Computed values

Crystal & System & Theory & Remark & Result \\
\hline
pristine Ru(0001) & reaction SiMe2(NMe2)2 → C6H17N2Si* + H* (by C-H scission; SiMe2(NMe2)2 = bis(dimethylamino)dimethylsilane), 1.01 nm² surface unit cell & r2SCAN+rVV10 & not checked against measurements & reaction energy with the products still adsorbed and the surface annealed, referenced to the separated reactants -2.75 eV \\
reaction Mo(CH2CHCH2)(Cp)* → Mo(CH2CHCH2)* + (Cp)* on Mo(110) & - & RPBE//rev-vdW-DF2 & this method puts whole depositions too far uphill & reaction energy at infinite separation of the adsorbed species 0.15 eV \\